Calculated properties

r2SCAN gives an Ag₂PdPtS₄(010) slab (space group Cmmm, #65) an E_vac − E_VBM of 4.1 eV.